{"formula": "ordered Ge0.4Si0.6", "sg": "Cm", "case": "neutral germanium-site vacancy (VGe) (next to 4 Si), 30-atom supercell", "xc": "DFT (PBE)", "remark": "doubtful", "net spin moment of the cell [μB]": 0.441, "largest spin moment on one atom [μB]": 0.070}
{"formula": "Mn1 Se2 Ta1 Te2", "sg": "P-6m2", "case": "lead dopant on a manganese site (PbMn), substitution level 1/4", "xc": "DFT (LDA)", "remark": "not the ground state; doubtful", "net spin moment of the cell [μB]": 7.068}
{"formula": "Ge1 O8 Zr3", "sg": "I-42m", "case": "lutetium dopant on a zirconium site (LuZr) (4-fold site), substitution level 1/6", "xc": "DFT (r2SCAN)", "net spin moment of the cell [μB]": 1, "largest spin moment on one atom [μB]": 0.104}
{"formula": "anatase (titanium dioxide)", "case": "neutral oxygen-site vacancy (VO), 30-atom supercell", "xc": "DFT (PBEsol)", "remark": "doubtful", "net spin moment of the cell [μB]": 0.392, "largest spin moment on one atom [μB]": 0.040}
{"formula": "C6 Cd1 Cs2 Fe1 N6", "sg": "Fm-3m", "case": "neutral carbon on the nitrogen site (CN), 32-atom supercell", "xc": "RPBE", "net spin moment of the cell [μB]": 1, "largest spin moment on one atom [μB]": 0.659}
{"formula": "WMoSe3Te", "sg": "P3m1", "case": "Sb substituting for Mo, 1 in 4", "xc": "hybrid DFT (HSE06)", "remark": "doubtful: the moment doesn't fit the electron count, so bands are partly filled on this k-mesh", "net spin moment of the cell [μB]": 0.514, "largest spin moment on one atom [μB]": 0.134}
{"formula": "ordered Hf0.75Zr0.25O2", "sg": "Pmm2", "case": "indium dopant on a hafnium site (InHf) (site 1 of 2), substitution level 1/6", "xc": "DFT (PBEsol)", "net spin moment of the cell [μB]": 0.918, "largest spin moment on one atom [μB]": 0.125}
{"formula": "Mg2CdZnTe4", "sg": "P3m1", "case": "V substituting for Zn, 1 in 4", "xc": "DFT (PBE)", "remark": "doubtful", "net spin moment of the cell [μB]": 3, "largest spin moment on one atom [μB]": 2.408}
{"formula": "corundum-type indium oxide", "sg": "R-3c", "case": "nitrogen dopant on an oxygen site (NO), 8.33% N doping", "xc": "DFT (LDA)", "net spin moment of the cell [μB]": 1, "largest spin moment on one atom [μB]": 0.821}
{"formula": "ε-gallium telluride", "sg": "P-6m2", "case": "phosphorus dopant on a tellurium site (PTe) (site 1 of 2), substitution level 1/16", "xc": "DFT (LDA)", "remark": "doubtful", "net spin moment of the cell [μB]": 0.248, "largest spin moment on one atom [μB]": 0.014}
{"formula": "Bi1 Ge1 Sb3 Te7", "sg": "P3m1", "case": "neutral antimony-site vacancy (VSb) (site 2 of 3), 36-atom supercell", "xc": "rev-vdW-DF2", "remark": "doubtful", "net spin moment of the cell [μB]": 0.024, "largest spin moment on one atom [μB]": 0.001}
{"formula": "zirconium silicate", "sg": "Imm2", "case": "antimony dopant on a zirconium site (SbZr), -1.5% biaxial strain in the (110) plane (indexed on the ordered cell), 25% Sb doping", "xc": "DFT (PBEsol)", "net spin moment of the cell [μB]": 1, "largest spin moment on one atom [μB]": 0.196}